DFT results

Formula & System & Theory & Remark & Mean QTAIM charge of the cations in cation plane 1 [e] & Mean QTAIM charge of the cations in cation plane 2 [e] & Mean QTAIM charge of the cations in cation plane 3 [e] & Mean QTAIM charge of the cations in cation plane 4 [e] & Mean QTAIM charge of the cations in cation plane 5 [e] & Mean QTAIM charge of the cations in cation plane 6 [e] \\
\hline
ferroelectric o-phase (Pca21) Hf$_{0.5}$Zr$_{0.5}$O$_2$ (111) layer between two grounded Ru (0001) contacts & 6 cation planes thick, ordered alloy, at -2% biaxial strain, hcp Ru strained to fit the film, abrupt single-domain model, polarization counted from cubic fluorite, planes counted from the interface that the polarization points away from & r²SCAN+rVV10 & not checked against measurements & 2.58 & 2.66 & 2.67 & 2.67 & 2.66 & 2.51 \\